Co₁₂Pd₄N₃ (cobalt palladium nitride) [I4/mmm] by DFT-r2SCAN => density ρ 9.26 g/cm³, energy relative to competing phases 18 meV per atom, cohesive energy (E_coh) 4.60 eV/atom, N(EF) 0.67 per eV per atom
Ni2WO6 [P-1] by r²SCAN+U => density ρ 6.90 g/cm³, energy relative to competing phases 83 meV per atom, N(EF) 0.15 per eV per atom
La2AlWN5 [I4mm] by DFT-r2SCAN => density ρ 7.23 g/cm³, energy relative to competing phases 263 meV per atom, cohesive energy (E_coh) 6.01 eV/atom, N(EF) 0.12 per eV per atom
Ti₅Co₂B₁₂ (titanium cobalt boride) [Immm] by DFT-r2SCAN => density ρ 5.11 g/cm³, energy relative to competing phases 24 meV per atom, cohesive energy (E_coh) 6.56 eV/atom, N(EF) 0.18 per eV per atom
NbMoMn₃P₅ (niobium molybdenum manganese phosphide) [Pnma] by r²SCAN+rVV10 => density ρ 5.95 g/cm³, energy relative to competing phases 15 meV per atom, cohesive energy (E_coh) 4.80 eV/atom, N(EF) 0.45 per eV per atom
Co₃Ni₃C (cobalt nickel carbide) [P31m] by DFT-PBEsol => density ρ 8.78 g/cm³, energy relative to competing phases 130 meV per atom, N(EF) 1.27 per eV per atom
Ba3Sb2P4 [P21] by DFT-r2SCAN => density ρ 4.49 g/cm³, energy relative to competing phases 53 meV per atom, cohesive energy (E_coh) 3.67 eV/atom
ScAlP (scandium aluminum phosphide) [P2₁/c] by r²SCAN+rVV10 => density ρ 3.15 g/cm³, energy relative to competing phases 66 meV per atom, cohesive energy (E_coh) 4.91 eV/atom, N(EF) 0.21 per eV per atom
V-Co-Pd compound VCoPd [I4mm] by DFT-r2SCAN => density ρ 9.11 g/cm³, energy relative to competing phases 115 meV per atom, cohesive energy (E_coh) 4.59 eV/atom, N(EF) 0.59 per eV per atom
CuTiSe₂ (copper titanium selenide) [R3m], non-spin-polarized by DFT-r2SCAN => density ρ 5.86 g/cm³, cohesive energy (E_coh) 4.28 eV/atom, N(EF) 0.636 per eV per atom
CdTiN₂ (cadmium titanium nitride) [I4₁/amd] by DFT-r2SCAN => density ρ 6.82 g/cm³, energy relative to competing phases 396 meV per atom, cohesive energy (E_coh) 4.43 eV/atom
Ga2GeO5 [Cmcm] by DFT-r2SCAN => density ρ 5.67 g/cm³, energy relative to competing phases 56 meV per atom, cohesive energy (E_coh) 4.90 eV/atom; vs experiment: Ga2GeO5 (Pnnm): density = 4.98 g/cm³
S₅SiSr₂Zn [Pbca] by DFT-r2SCAN => density ρ 3.41 g/cm³, energy relative to competing phases 31 meV per atom, cohesive energy (E_coh) 4.32 eV/atom
Zr₃TaTc₄C₄ (zirconium tantalum technetium carbide) [Pma2] by DFT-r2SCAN => density ρ 9.37 g/cm³, energy relative to competing phases 63 meV per atom, cohesive energy (E_coh) 7.29 eV/atom, N(EF) 0.38 per eV per atom
KFeO2 [P31c] by DFT-r2SCAN => density ρ 2.60 g/cm³, energy relative to competing phases 55 meV per atom, cohesive energy (E_coh) 4.55 eV/atom
Ba₂HgF₆ (barium mercury fluoride) [Cmce] by DFT-r2SCAN => density ρ 6.06 g/cm³, cohesive energy (E_coh) 4.39 eV/atom